Calculated properties

When a shorted capacitor of polar (Pca21) Hf0.5Zr0.5O2 (001) between Mo(110) electrodes (8 cation planes thick, ordered alloy, bcc Mo strained to fit the film, abrupt single-domain model, polarization counted from cubic fluorite, with Mg in place of all the outermost cations and 1 O removed for each outermost cation at its top interface, polarized away from the top interface) is calculated with RPBE on r2SCAN+rVV10 geometries (remark: not checked against measurements; the film became distorted at an interface), the Δ(E$_{CBM}$ − E$_F$) at the top interface relative to the stoichiometric termination is 0.94 eV. When Sc$_\text{Zn}$ in ordered ZnSe$_{0.25}$S$_{0.75}$ (space group P$\bar{4}$3m, cubic) (an ordered alloy) is calculated with DD-RSH-CAM (remark: a lower state may be missing; a charge may not be stable; this method missed its lab check on levels), the no-phonon line energy for hole trapping by the defect in charge state 0 is 3.39 eV, the E$_{rel}$ (h⁺ capture at q = 0) is 0.35 eV, the mean energy of the phonons coupled to hole capture by a centre of charge 0 is 35 meV, the lower-bound estimate of the Huang–Rhys parameter S for hole trapping in charge state 0 is 10.1, the classical barrier height E$_b$ for nonradiative h⁺ capture at q = 0 is 6.51 eV and the vertical emission energy for radiative hole capture by the 0 state is 3.04 eV. When CH$_2$NCCH adsorbate on Al/Cu-terminated η2-CuAl(001) slab (axes b < c < a) is calculated with detailed balance with unit sticking on rev-vdW-DF2 (remark: this method missed its lab check on binding energies), the log10(k$_d$/s⁻¹) for desorption at 200 °C is -17.6, the log10(k$_d$/s⁻¹) for desorption at 300 °C is -11.2 and the log10(k$_d$/s⁻¹) for desorption at 400 °C is -6.8. We ran optB88-vdW on rev-vdW-DF2 geometries on an ordered monolayer of the sulfonic acid C6H6O3S (R-SO3H → RSO3* + H*, R = phenyl, H* on a surface anion) on rutile TiO$_2$, clean (110) surface (5.23 molecules per nm², 2 per cell) (remark: this kind of calculation missed its lab check; sensitive to the slab's thickness; such changes were mostly too negative; not every molecule is bonded to the surface; protons moved, so the layer isn't quite the equation's product) and found that its surface-dipole contribution to the work function change on coating (vacuum-level step, no band bending) is -0.47 eV. We ran PBE0-D3(BJ)/SMD//B3LYP-D4 on the cleavage of the Si–O bond by aqueous H$_2$F$_3$⁻ in the Si(OSiH$_3$)$_3$-OSiH$_3$ cluster model of SiO$_2$ (3 further explicit waters, etchant at 1 mol/L, associative path) (remark: this method missed its lab check) and found that its free energy of the product complex with respect to the isolated reactants at 25 °C is 43.2 kJ mol⁻¹. When a Zn atom (bonded to 5 O; 2.63 Å from the defect) at interstitial H (charge -1; as a hydroxyl; nearest metals Zn at 2.5 Å, In at 2.5 Å, Zn at 2.6 Å, In at 2.7 Å and Zn at 2.7 Å) in non-crystalline In-Zn oxide of metal composition In:Zn = 1:3 is calculated with LAK on r2SCAN geometries (remark: such values missed their lab check; a learned potential made the glass; it may ionize in a larger cell; metals trap two of the electrons, and in HSE06 such forms are almost never as stable as charge +1), the ⁶⁷Zn quadrupole coupling constant (C_Q) is 25.1 MHz. We ran PBEsol ΔSCF on r2SCAN geometries on the (La$_\text{Hf}$–W$_\text{Hf}$) defect complex in monoclinic hafnium oxide (space group P2$_1$/c, monoclinic) (charge +1, atom: W with 7 O at 1.86 to 2.24 Å, part of the defect) (remark: such values missed their lab check, which had only other elements) and found that its W 4f BE shift referenced to the tungsten-on-hafnium defect with charge +2 is -0.33 eV. When the aqueous cleavage of the Hf-O bond of Hf(OH)3-OHf(OH)3 (a cluster model of HfO2) by HF2⁻ with NH4⁺ (3 further explicit waters, etchant at 1 mol/L, its parts already together, a path on which the metal first binds the new group) is calculated with ωB97M-V/SMD//B3LYP-D4 (remark: this method missed its lab check; no saddle was found, so a constrained structure stands in for it; includes the metal's uptake of water; the metal may hold too few waters; forms with a further bridge, which can be much lower, were left out), the E$_{el}$(TS1, Hf-F formation) − E$_{el}$(separated reactants) is -165.7 kJ mol⁻¹. When the (V$_\text{Sr}$–H$_\text{i}$) defect complex in tetragonal strontium titanate (space group I4/mcm, tetragonal) (charge -1, Cs symmetry, local vibrational mode: the highest of 2, mainly a stretch of O-H) is calculated with PBEsol at r2SCAN's lattice (remark: the perfect host has unstable modes in r2SCAN), the harmonic frequency is 3611 1/cm. When a near-interface V_Si at SiO$_2$/relaxed Si$_{0.75}$Ge$_{0.25}$(001) (1.2 Å into the Si0.75Ge0.25 from interface 1, at a site bonded to 1 Ge + 1 O + 2 Si) is calculated with HISS (remark: one site in one model; includes a wider rearrangement of the stack; its rebonding leaves an atom further out short of a bond; not converged with the cell's size; the same calculation in HSE06 missed its lab check), the U_eff = E(q+1) + E(q−1) − 2E(q) at q = -1 is 0.29 eV. When Cu$_\text{i}$ in corundum (alumina) (net spin 1 μB at charge +2 and 0 μB at charge +1) is calculated with DFT-r2SCAN (remark: from an extrapolated curve; such barriers missed their lab check, and real ones can be far lower), the classical barrier for hole capture at charge state +1 (configuration-coordinate diagram) is 0.12 eV. When the band of the Si-N stretch of NH2 bonded to Hf and Si (one mode per cell) at the reacting site after the step N-H* + HfCl4 → N-HfCl3* + HCl on amorphous Si3N4 with 4.3 NH2 and 4.3 NH per nm² (1.2 nm² cell) is calculated with DFT-PBEsol (remark: not checked against measurements; one small patch, and a learned potential made the glass; the product may have lower forms; rough, from few k-points), the I$_{IR}$ per cell (in-plane, x + y) is 23 km/mol. When tetragonal (P4mm) PbZr$_{0.5}$Ti$_{0.5}$O$_3$(001) sandwiched between short-circuited Pt(001) electrodes (16 cation planes thick, ending in (Zr,Ti)O2 below and PbO above, ordered alloy, fcc Pt strained to fit the film, abrupt single-domain model, polarized toward the top interface) is calculated with PBEsol on r2SCAN+rVV10 geometries (remark: not checked against measurements), the E$_⊥$ in the film (normal to the film plane, negative if opposing P) is -0.6 MV/cm. We ran rev-vdW-DF2 on SiHCl2 adsorbed on Si-terminated NbSi2(10-12) precovered with 9.1 Cl per nm² (1.53 nm² cell) (remark: the surface itself rearranges; the layer rearranges into a higher form than its reference, and a lower one may exist; the layer has a lower arrangement that the search missed; the search may have missed a lower arrangement of the layer; may include a further rebuilding of the surface) and found that its net QTAIM charge on the adsorbate is -0.05 e, its ΔΦ$_{ads}$ is 0.19 eV and its highest adsorbate normal-mode frequency (harmonic approximation) is 2153 1/cm. When gaseous TiF3 (name: titanium trifluoride) is calculated with binary-encounter-Bethe (BEB) theory on G0W0 levels//ωB97X-D3(BJ) (remark: not checked against measurements), the total ionization cross section at an incident electron energy of 70 eV is 6.39 Å², the total ionization cross section at an incident electron energy of 100 eV is 6.87 Å², the total ionization cross section at an incident electron energy of 200 eV is 6.34 Å², the total ionization cross section at an incident electron energy of 500 eV is 4.22 Å² and the total ionization cross section at an incident electron energy of 1000 eV is 2.70 Å². When a Si dangling bond (backed by two N and one O) with added Cl (charge 0; 4.2 Å into the amorphous Si4O5N2 from the interface; nearest its centre are Cl at 1.0 Å, Si at 1.0 Å and O at 2.1 Å) in a stack of Si4O5N2 on Si(001) is calculated with PBEsol on HSE06 geometries (remark: atoms' shifts narrowly missed their lab check; one small model of the interface), the initial-state shift in the 2p binding energy of one silicon atom caused by the defect centered 2.9 Å away is -0.01 eV, the initial-state shift in the 1s binding energy of one oxygen atom caused by the defect centered 2.9 Å away is -0.27 eV, the initial-state shift in the 1s binding energy of one oxygen atom caused by the defect centered 3.3 Å away is -0.04 eV, the initial-state shift in the 2p binding energy of one silicon atom caused by the defect centered 3.4 Å away is 0.05 eV, the initial-state shift in the 1s binding energy of one oxygen atom caused by the defect centered 3.5 Å away is 0.03 eV and the initial-state shift in the 2p binding energy of one silicon atom caused by the defect centered 3.5 Å away is 0.04 eV.